Simulation summary

rutile stannic oxide, Ni_Sn, neutral charge state | DFT (PBEsol) | distance from Ni to O (the 4 nearest O): 1.93 Å | stretching force constant between Ni and O (the 4 nearest O): 4.7 eV/Å² | distance from Ni to O (the 5th to 6th nearest O): 1.94 Å | stretching force constant between Ni and O (the 5th to 6th nearest O): 3.7 eV/Å²
beta-gallia [C2/m], Ni_Ga, octahedral Ga site, charge -1, 2 unpaired electrons | HSE06 hybrid DFT | distance from Ni to O (the nearest O): 2.01 Å | stretching force constant between Ni and O (the nearest O): 4.7 eV/Å² | distance from Ni to O (the 2nd to 3rd nearest O): 2.04 Å | stretching force constant between Ni and O (the 2nd to 3rd nearest O): 4.1 eV/Å² | distance from Ni to O (the 4th nearest O): 2.07 Å | stretching force constant between Ni and O (the 4th nearest O): 3.0 eV/Å²
corundum (aluminium oxide), Ni_Al, -1 charge state with 2 unpaired e⁻ | HSE06 hybrid DFT | distance from Ni to O (the 3 nearest O): 1.97 Å | stretching force constant between Ni and O (the 3 nearest O): 7.0 eV/Å² | distance from Ni to O (the 4th to 6th nearest O): 2.07 Å | stretching force constant between Ni and O (the 4th to 6th nearest O): 3.3 eV/Å²
bixbyite In2O3 [Ia-3], Ni on In's site, S6-symmetric In site, charge +1 | DFT (PBEsol) | distance from Ni to O (the 6 nearest O): 1.94 Å | stretching force constant between Ni and O (the 6 nearest O): 4.3 eV/Å²